## TaW8 (I4/mmm)
RPBE results
remark: +2.36 eV on another face
difference in energy of adsorption (C minus O) at the GGA-RPBE level: 2.98 eV

## C15 W2Hf
RPBE results
remark: +2.60 eV on another face
difference in energy of adsorption (C minus O) at the GGA-RPBE level: 3.20 eV

## C15 Ni2La
RPBE results
remark: +3.50 eV on another face
difference in energy of adsorption (C minus O) at the GGA-RPBE level: 3.212 eV

## HfZrW4 (F-43m)
RPBE results
remark: +2.67 eV on another face
difference in energy of adsorption (C minus O) at the GGA-RPBE level: 3.25 eV

## IrNiZr (#74), slab: large
RPBE results
remark: +3.65 eV and +2.92 eV on other faces
difference in energy of adsorption (C minus O) at the GGA-RPBE level: 2.961 eV